Formula & Space group & System & Functional & Remark & Defect formation energy [eV] \\
\hline
hexagonal cesium magnesium tribromide & P6_3/mmc & neutral Br self-interstitial, 30-atom cell, from the pure elements & DFT-PBEsol & - & 1.18 \\
trigonal Ti2Si & P31m & neutral missing Si atom (site 2 of 2), 27-atom cell, Si-rich & DFT (r2SCAN) & - & 3.71 \\
monoclinic RbVP2S7 & C2 & neutral P self-interstitial, 33-atom cell, from the pure elements & hybrid DFT (HSE06) & - & 1.39 \\
CdZnSe2 & R3m & neutral Zn vacancy (site 2 of 2), 32-atom cell, from the pure elements & PET-MAD-S 1.6 (machine-learned potential) & - & 3.44 \\
triclinic In4Ga3As2Sb5 & P1 & neutral missing As atom (next to 4 Ga and 2 In), 28-atom cell, from the pure elements & DFT (r2SCAN) & doubtful: it includes the strain energy of another functional's geometry & 0.46 \\
monoclinic PtV2Se6 & C2/m & neutral missing Se atom (next to 3 V), 27-atom cell, from the pure elements & vdW-DF-cx & doubtful: it includes the strain energy of another functional's geometry & 2.06 \\
rhombohedral YSc6InN8 & R3m & neutral missing N atom (site 8 of 8), 48-atom cell, from the pure elements & MACE-MPA-0 (machine-learned potential) & - & 3.33 \\
Pb4Sn3S5Se2 & Cm & neutral S-on-Pb antisite (site 1 of 4), 42-atom cell, from the pure elements & DFT (r2SCAN) & - & 2.00 \\
monoclinic Ba2GeTe5 & Cm & neutral missing Te atom (site 2 of 4), 32-atom cell, from the pure elements & DFT (r2SCAN) & doubtful: it includes the strain energy of another functional's geometry & 0.09 \\
tetragonal Ga5AlSn & P4/mmm & neutral H interstitial, 28-atom cell, from the pure elements & DFT-PBEsol & - & 1.14 \\
orthorhombic ordered Mg0.25Zn0.75O & Cmmm & neutral missing O atom (next to 1 Mg and 5 Zn), 32-atom cell, from the pure elements & hybrid DFT (HSE06) & - & 4.74 \\
tetragonal Mg2LaSi2 & P4/mmm & neutral missing Si atom, 40-atom cell, from the pure elements & optB88-vdW & doubtful: it includes the strain energy of another functional's geometry & 1.02 \\